DFT results

SiO2(101) (α-cristobalite, 4.9 single silanols/nm²), reaction O-H* + BMe3 → O-BMe2* + CH4 (first ligand exchange), simulation box cross-sectional area: 1.63 nm2 by HSE06-D3(BJ)//r²SCAN+rVV10 with a ωB97M-V cluster correction (remark: r2SCAN+rVV10 missed its lab check on barriers) -> energy barrier relative to the adsorbed reactants 1.08 eV, ΔETS (vs. separated reactants) 0.65 eV, reverse barrier height measured from the adsorbed product state 2.38 eV, overall energy barrier including desorption (largest rise from any state to a subsequent one) 1.08 eV